Simulation summary

r²SCAN+rVV10 predicts that the reaction N-Ta(NtBu)(NEt2)2* + NH2 → N-Ta(NtBu)(NEt2)(NEtCHMe)* + NH3 (hydrogen abstraction by a radical; following N-H* + Ta(NtBu)(NEt2)3 → N-Ta(NtBu)(NEt2)2* + HNEt2; the grafted Ta is bonded to one N of the surface) on θ-TaN(0001), with a full layer of NH in the places of the next N (0.89 nm² cell) (remark: a structure isn't fully relaxed; its electronic state is in doubt) has a zero-point vibrational contribution to the energy of the activated complex, relative to the separated reactants of 0.00 eV, a change in the pre-reaction adsorption energy on including ZPE of 0.04 eV and a ΔE_ZPE of the overall reaction, from separated reactants to separated products of 0.04 eV.

r²SCAN+rVV10 gives the reaction Si-O + HBr → Si-Br + H-O of one molecule with one Si-O bond in hydrogen-free silicon oxycarbide glass with 9 atomic percent carbon (simulated as Si42C10O64) (at one 1.63 Å bond picked as typical, with the attacked Si bonded to 4 O, and the leaving O to 2 Si at an angle of 134° to the bond) (remark: the glass is a bond-switching model; the attacked bond doesn't fully break) a ZPE correction to the barrier measured from the separated reactants (free gas and empty glass) of 0.10 eV and a change in zero-point energy on reaction (from the free molecule and the empty glass) of 0.15 eV.

r²SCAN+rVV10 predicts that the reaction PH3(g) + CH3* → PH2* + CH4(g) (exchange with a surface group; the molecule's H atom bonds to the surface group's C atom, and the rest of the molecule stays on the surface) at a surface Ga atom at the trench's edge on otherwise adsorbate-free β2(2×4) GaAs(001) (a neighbouring As bears H, 2.55 nm² cell) has a zero-point vibrational contribution to the energy of the activated complex, relative to the separated reactants of -0.01 eV.

r²SCAN+rVV10 gives the reaction Si-O + HF → Si-F + H-O of one molecule with one Si-O bond in vitreous La2Si2O7 (at one 1.66 Å bond picked as typical, with the attacked Si bonded to 4 O, and the leaving O to 2 Si at an angle of 118° to the bond) (remark: a learned potential made the glass; other bonds change too; the highest of 2 saddles; rough, as the saddle's unstable mode wasn't resolved; the attacked bond doesn't fully break) a ZPE correction to the barrier measured from the separated reactants (free gas and empty glass) of 0.07 eV.

r²SCAN+rVV10 predicts that the reaction Te-O + NH3 → Te-NH2 + H-O of one molecule with one Te-O bond in vitreous TeO2 (at one 2.03 Å bond picked as typical, with the attacked Te bonded to 4 O, and the leaving O to 2 Te at an angle of 123° to the bond) (remark: a learned potential made the glass; the attacked bond doesn't fully break) has a ZPE correction to the barrier measured from the separated reactants (free gas and empty glass) of 0.00 eV.

r²SCAN+rVV10 gives the reaction Zn-O + H2 → Zn-H + H-O of one molecule with one Zn-O bond in vitreous InGaZnO4 (at one 1.97 Å bond picked for a low transition state, with the attacked Zn bonded to 4 O, and the leaving O to 2 Zn and 2 In at angles of 84°, 113° and 166° to the bond) (remark: a learned potential made the glass; reducing the cations instead may be far more favourable) a ZPE correction to the barrier measured from the separated reactants (free gas and empty glass) of 0.10 eV.

r²SCAN+rVV10 predicts that the reaction Si-O + CH3OH → Si-OCH3 + H-O of one molecule with one Si-O bond in organosilicate glass (SiCOH) with CH2 as a quarter of its bridges (modelled as Si32C16O48H32) (at one 1.64 Å bond picked for a low transition state, with the attacked Si bonded to 3 O and 1 C, and the leaving O to 2 Si at an angle of 131° to the bond) (remark: the glass is a bond-switching model; the highest of 2 saddles; rough, as the saddle's unstable mode wasn't resolved) has a ZPE correction to the barrier measured from the separated reactants (free gas and empty glass) of 0.01 eV.

r²SCAN+rVV10 gives the reaction Si-CH3 + HBr → Si-Br + CH4 of one molecule with one Si-CH3 bond in hydrogenated amorphous silicon-carbon alloy (a-SiC:H) with 42 at.% H (model composition Si40C44H60) (at one 1.87 Å bond picked for a low transition state, with the attacked Si bonded to 1 H and 3 C, and the leaving C to 3 H and 1 Si at angles of 107°, 112° and 114° to the bond) (remark: the glass is a bond-switching model; a higher saddle may lie on the way) a ZPE correction to the barrier measured from the separated reactants (free gas and empty glass) of 0.04 eV.